Simulation summary

DD-RSH-CAM with spin-orbit coupling run on TlCdO2Cl in C2/m finished: calculated excess of the least direct gap over the band gap by DD-RSH-CAM = 0.43 eV
r2SCAN+U+rVV10 run on LiMnVCl6 in P312, No. 149 finished: density = 2.77 g/cm³, energy above competing phases = -1 meV/atom
DFT-PBE run on Ti2Pd3 in Cmcm finished: energy of formation = -0.60 eV per atom
r2SCAN+rVV10 fit to orders run on perovskite KNiF3 in Pm-3m, No. 221, transition: Néel finished: Curie-Weiss temperature by the fit to orders = -491 K, magnon bandwidth by the fit to orders = 115 meV, magnon speed by the fit to orders = 39.8 km/s [measured: Curie-Weiss temperature -851 K (fit above 650 K)]
DFT (r2SCAN) run on FeNiP in P-62m, No. 189 finished: bulk modulus = 202 GPa
G0W0 from r2SCAN run on cassiterite (SnO2) finished: calculated excess of the least direct gap over the band gap by G0W0, before the exciton = 0.00 eV
the RPA on formation and cohesion (on PBEsol's orbitals) run on NaLi2Sb in Fm-3m, No. 225 finished: formation energy by the RPA = -0.69 eV per atom, cohesive energy by the RPA = 2.35 eV per atom
r2SCAN+rVV10 run on VTcI6 in P21/m, No. 11 finished: density = 5.39 g/cm³, energy above competing phases = -35 meV/atom, cohesive energy = 3.03 eV/atom